- YTaN2 (space group Pnma): DFT-r2SCAN E_f -1.63 eV atom⁻¹
- BaSr3Sn4O12 (space group Pm, no. 6): DFT-r2SCAN E_f -2.47 eV atom⁻¹
- Hf2N2S (space group Immm, no. 71): HSE06+D3 E_f -1.88 eV atom⁻¹
- CdGaSbS (space group R3m, no. 160): r²SCANh E_f -0.54 eV atom⁻¹
- MgHg2ZnS4 (space group I-4, no. 82): r²SCAN+rVV10 E_f -0.75 eV atom⁻¹
- L-LiTa3O8: DFT-r2SCAN E_f -3.04 eV atom⁻¹
- ZnBeTe2 (space group P-4m2, no. 115): DFT-r2SCAN E_f -0.50 eV atom⁻¹
- ZnBe2Se3 (space group Cmc21): r²SCAN+rVV10 E_f -0.89 eV atom⁻¹
- Ag2HgSnTeSe3 (space group Cm, no. 8): optB86b-vdW E_f -0.14 eV atom⁻¹
- Sc2O (space group I41/amd, no. 141): DFT-r2SCAN E_f -2.14 eV atom⁻¹
- CeZrPd4Si4 (space group P4/mmm, no. 123): DFT-r2SCAN E_f -0.86 eV atom⁻¹
- TlSmTe2 (space group R-3m, no. 166): r²SCANh E_f -1.34 eV atom⁻¹
- Ge3Te4 (space group R3m, no. 160): DFT-r2SCAN E_f 0.02 eV atom⁻¹
- SrRuSi2 (space group Cmcm): DFT-r2SCAN E_f -0.50 eV atom⁻¹
- BiGa2S4 (space group P4/nnc, no. 126): r²SCAN+rVV10 E_f -0.72 eV atom⁻¹
- Tl2Pt3SnS6 (space group P-3m1): DFT-r2SCAN E_f -0.60 eV atom⁻¹
- Pt3S2 (space group P1, no. 1), no spin: DFT-r2SCAN E_f -0.16 eV atom⁻¹
- Cu2InGaS4 (space group I-42m, no. 121): r²SCANh E_f -0.72 eV atom⁻¹
- scandium zirconate (Sc4Zr3O12) (space group P-1, no. 2): DFT-r2SCAN E_f -3.78 eV atom⁻¹
- La2Pd6Sb (space group R-3m): DFT-r2SCAN E_f -0.84 eV atom⁻¹
- ScRu4Sn3 (space group I4/mmm): DFT-r2SCAN E_f -0.38 eV atom⁻¹
- ZnIn2SeS3 (space group P2/m, no. 10): r²SCAN+rVV10 E_f -0.80 eV atom⁻¹
- double perovskite Ca2ScTaO6: r²SCANh E_f -3.52 eV atom⁻¹
- SrDy3Mn4Si4 (space group P4mm, no. 99): DFT-r2SCAN E_f -0.58 eV atom⁻¹
- Ag2BeGeO4 (space group I-4, no. 82): DFT-HSE06 E_f -1.37 eV atom⁻¹
- La2InTe (space group Cmcm): DFT-HSE06 E_f -1.24 eV atom⁻¹
- TbZnAl (space group P63/mmc, no. 194): DFT-r2SCAN E_f -0.51 eV atom⁻¹
- Sr3ThSe7 (space group Imm2, no. 44): r²SCAN+rVV10 E_f -1.84 eV atom⁻¹
- La2MgMnO6 (space group P21/c, no. 14): r²SCAN+U E_f -3.20 eV atom⁻¹
- sodium manganese dioxide (NaMnO2) (space group Pmmn, no. 59): r²SCAN+U E_f -2.05 eV atom⁻¹
- Nd3MnBi5 (space group P63/mcm, no. 193): r²SCAN+rVV10 E_f -0.74 eV atom⁻¹
- Lu7Pd2Te2 (space group Imm2): r²SCAN+rVV10 E_f -0.89 eV atom⁻¹